Simulation summary

When an ordered monolayer of the carboxylic acid C3H6O2 (R-COOH → RCOO* + H*, R = ethyl, H* on a surface anion) on rutile TiO₂, clean (110) surface (Γ = 2.61 molecules nm⁻², 1/cell) is calculated with BEEF-vdW on rev-vdW-DF2 geometries (remark: this kind of calculation missed its lab check; sensitive to the slab's thickness; such changes were mostly too negative), the surface-dipole contribution to the work function change on coating (vacuum-level step, no band bending) is -1.53 eV.
When an ordered monolayer of the phosphonic acid C6H2F5O3P (R-PO(OH)2 → RPO3H* + H*, R = pentafluorophenyl, H* on a surface anion) on bare GaN(10-10) surface (Γ = 4.06 molecules nm⁻², 2/cell) is calculated with rev-vdW-DF2 (remark: this kind of calculation missed its lab check; such changes were mostly too negative; protons moved, so the layer isn't quite the equation's product), the surface-dipole contribution to the work function change on coating (vacuum-level step, no band bending) is 1.69 eV.
When an ordered monolayer of the thiol C7H8S (R-SH → RS* + ½ H2, R = benzyl) on clean aluminum (111) surface (Γ = 3.63 molecules nm⁻², 1/cell) is calculated with r²SCAN+rVV10 on rev-vdW-DF2 geometries (remark: this kind of calculation missed its lab check; such changes were mostly too negative; a thicker slab binds a little more weakly), the work-function modification Δϕ due to the coating is -0.77 eV.